YRuO3 (Pnma), +0.8% biaxial strain in the (010) plane
functional: PBEsol
lowest ω_opt(Γ) (< 0 if imaginary): 84.25 cm⁻¹